{"formula": "α-cristobalite SiO2(101) with single silanols (one OH per surface Si) at 4.9 per nm²", "case": "reaction O-Ni(iPr-amd)* + H2O + H2O → O-Ni(OH)* + HiPr-amd + H2O (co-reactant's ligand exchange; following O-H* + Ni(iPr-amd)2 → O-Ni(iPr-amd)* + HiPr-amd; the grafted Ni is bonded to one O and one OH of the surface; iPr-amd = N,N'-diisopropylacetamidinato), cell cross-section 1.63 nm² parallel to the surface", "xc": "HSE06-D3(BJ)//r2SCAN+rVV10", "remark": "r2SCAN+rVV10 missed its lab check on barriers; a higher saddle may lie on the way; a spin crossing wasn't calculated; the reference surface isn't in its lowest form; the reference surface relaxed to a lower form", "E_a (relative to the adsorbed state) [eV]": 0.57, "transition state energy with respect to the isolated reactants [eV]": -1.07, "reverse barrier from the adsorbed products [eV]": 0.43, "overall energy barrier including desorption (largest rise from any state to a later one) [eV]": 2.14}
{"formula": "hydroxylated monoclinic ZrO2(-111), with 4.5 bridging OH per nm²", "case": "reaction O-H* + AlEt3 → O-AlEt2* + C2H6 (first ligand exchange), 1.33 nm² cell", "xc": "rev-vdW-DF2//r2SCAN+rVV10", "remark": "r2SCAN+rVV10 missed its lab check on barriers", "forward barrier from the adsorbed state [eV]": 0.57, "E_TS relative to the separated reactants [eV]": -1.32, "reverse barrier from the adsorbed products [eV]": 1.98}